First-principles data

ordered Sn0.25Ge0.75S0.25Se0.75 (space group Pm), +1.5% uniaxial strain parallel to [001] by rev-vdW-DF2 → longest Se–neighbour distance in the first coordination sphere 2.840 angstrom, average strain perpendicular to the loading direction -0.257 %
GeIn2S2Te2 (space group R3m) by rev-vdW-DF2 → formation energy per atom -0.16 eV per atom